Computed values

| formula | space group | system | functional | result |
|---|---|---|---|---|
| Bi2Po2Se | R-3m | - | r²SCAN+rVV10 | layer exfoliation energy 22.3 meV/Å^2; E_exf per atom 74 meV atom⁻¹; single-layer ionization energy (IE) 5.10 eV |
| (11-20) rhombohedral lithium hydrogen difluoride surface | R-3m | LiHF2 termination above LiHF2, from the bulk band edges | DFT-r2SCAN | valence band maximum below the vacuum level 9.32 eV |
| monoclinic zirconium oxide | - | Al_Zr-Y_Zr pair | DFT-r2SCAN | metastable (2-/-) defect level above the top of the valence band 0.63 eV |
| monoclinic Hg2As3Br | C2/c | Se_Br center | r²SCAN+rVV10 with HSE06 band edges | 300 K emission peak width (FWHM) for capture of a CBM electron by the 0 charge state 0.21 eV |